Computed values

Li8Cu in I4/mmm, +2% biaxial strain in the (100) plane, other dimensions held; PBEsol; electronic DOS in a window of about ±0.2 eV centered on the Fermi energy: 0.474 states/eV per atom; E(ε) − E(0): 1.139 meV per atom; half-trace of the in-plane stress tensor (compression negative): 0.810 GPa
Rb2LiCdF6 in Fm-3m, no. 225, -1% (001) biaxial strain; r2SCAN; electronic DOS in a window of about ±0.2 eV centered on the Fermi energy: 0.725 states/eV per atom; E(ε) − E(0): 0.950 meV per atom; half-trace of the in-plane stress tensor (compression negative): -0.802 GPa
In2Au2Sn3 in I4/mmm, +0.5% uniaxial strain along [010]; PBEsol; electronic DOS in a window of about ±0.2 eV centered on the Fermi energy: 0.410 states/eV per atom
FePt2Ni in P4/mmm, +1% uniaxial strain along [100]; PBEsol; electronic DOS in a window of about ±0.2 eV centered on the Fermi energy: 0.917 states/eV per atom; spin polarization ratio near the Fermi energy: -55.06 %; highest spin moment of any atom: 3.116 μ_B; E(ε) − E(0): 0.839 meV per atom; uniaxial stress (tension positive): 2.097 GPa